First-principles data

We ran PBE on LaErO3 (space group P3m1) and found that its net spin moment is 0.60 μ_B/atom.
We ran r2SCAN+rVV10 on the point defect Pb_{Bi} (site 2 of 2) in Bi2O2BrCl (space group Imma) (1/8 substitution) (remark: doubtful: it includes the strain energy of another functional's geometry) and found that its substitutional energy is 1.21 eV.
We ran LDA on the point defect Ti_{Sb} (site 2 of 3) in a sheet of BiSb3Se2Te4 (1/6 substitution) (remark: doubtful: the moment doesn't fit the electron count, so bands are partly filled on this k-mesh) and found that its net spin magnetic moment per cell is 0.778 Bohr magnetons and its maximum local spin moment is 0.493 Bohr magnetons.
We ran PBE+D3(BJ) on trigonal Te (+1% biaxial strain in the (0001) plane) and found that its cell parameter a is 4.353 Å and its cell length c is 5.930 Å. Measurements on unstrained Te (selenium type, hexagonal, P3121) find a = 4.457, c = 5.929 Å.
We ran PET-OMat-S (machine-learned potential) on Ga3AlAs2PSb (space group Pm) and found that its Hill-averaged shear modulus GH is 37.76 GPa, its Young's modulus E in the Hill approximation is 93.55 GPa, its highest Gamma-point phonon wavenumber of the calculated cell is 384.6 cm^-1 and its energy relative to the composition-weighted average of Ga3AlAs3Sb and Ga3AlP3Sb in their Pmm2 forms is 5.838 meV atom⁻¹.
When the point defect N_{C} (3-fold site) in ZrSiC2 (space group P63mc) (25% N doping) is calculated with r2SCAN, the cell parameter a is 3.289 Å, the cell length c is 11.28 Å, the mean distance between the dopant and its 3 nearest neighbours is 1.990 Å and the relative change in volume per atom is -0.840 %.
When the (110) HfZrO4 surface (space group I41/a) (t_film = 5.4 Å) is calculated with HSE03, the EA is 1.94 eV.
When the (001) beta-RuP4 surface (t_film = 18.8 Å) is calculated with PBE, the average nearest-neighbor distance ⟨dNN⟩ is 2.228 Å, the vertical distance between the film's topmost and bottommost nuclei is 17.85 Å and the shortest interatomic distance is 2.174 Å.
We ran PBEsol on the (001) surface of CsSrBr3 (space group Pnma) (16.2 Å film) and found that its average nearest-neighbor distance ⟨dNN⟩ is 3.083 Å, its vertical distance between the film's topmost and bottommost nuclei is 14.93 Å and its shortest interatomic distance is 2.893 Å.
When In6As5Sb (space group Pm) is calculated with PBE+rVV10L, the calculated energy separation between the highest filled and lowest empty states is 0.000 eV.
When In2AlGaO6 (space group R3) is calculated with PBE, the V/N is 11.1 Å3/atom.
We ran PBE+D3(BJ) on the neutral point defect Sn_{Zr} in Hf2Zr2SnS10 (space group P-3m1) (45-atom cell, μi = μi(pure element)) and found that its energy of formation is 4.00 eV.